First-principles data

Formula	Symmetry	Case	Functional	Remark	Result
cubic CuLi	Pm$\bar{3}$m	-	DFT (r2SCAN)	-	calculated band gap 0.00 eV
trigonal Pb$_2$PoO$_6$	P$\bar{3}$1m	-	DFT (r2SCAN)	-	bulk modulus 145 GPa
orthorhombic Ga$_3$PSe$_3$	C222$_1$	-	r²SCAN+rVV10	-	density 4.89 g/cm³; energy above competing phases 3 meV/atom; cohesive energy 3.60 eV/atom
monoclinic Ni$_3$FeGe$_4$	Pm	-	DFT (r2SCAN)	-	largest atomic moment 1.75 μB; magnetisation 0.00 T; size of the spin polarisation at Fermi level 0.00 %; lead of parallel spins over the best other order -5 meV per magnetic atom
Sc2ZrGa	Pnma	-	DFT (r2SCAN)	-	net moment 0.00 μB per atom
Ti5Fe2Ru8Sn2Si3	Cm	-	r²SCAN+rVV10	-	volume 13.6 Å³ per atom
ZrRuIrGa	Pmmm	(111) surface	DFT (r2SCAN)	-	surface energy 1.95 J/m²
orthorhombic HfMgSi$_2$O$_7$	Imma	interstitial H	DFT (r2SCAN)	may include the filling of a band	binding energy of one added H atom -2.53 eV
hexagonal Sn$_{12}$Fe$_{12}$Mg	P6/mmm	-	DFT (r2SCAN)	the magnetic order is undecided	net moment 1.19 μB per atom
monoclinic VCoO$_4$	Cc	-	r²SCAN+U	-	volume 9.3 Å³ per atom
triclinic Tl$_2$SiSe$_3$	P$\bar{1}$	-	r²SCAN+rVV10	-	volume 28.5 Å³ per atom
Mo2GeCAs	R3m	-	DFT (r2SCAN)	-	energy of formation 0.17 eV per atom
Sc2Pt2In	P42/mnm	-	DFT (PBEsol)	-	density 10.63 g/cm³; states at Fermi level 0.59 per eV per atom
trigonal AlP$_2$O$_6$NH$_3$F	P3	-	DFT (r2SCAN)	-	density 2.62 g/cm³; energy above competing phases 9 meV/atom; cohesive energy 4.93 eV/atom
In₂GaAlP₄	#82	-	r²SCAN+rVV10	-	energy of formation -0.48 eV per atom
rock-salt ZnO	Fm$\bar{3}$m	N-on-O substitution	the study of a defect (r²SCAN, against HSE06's band edges)	-	defect's formation energy in mid-gap, under the growth that favours it 2.64 eV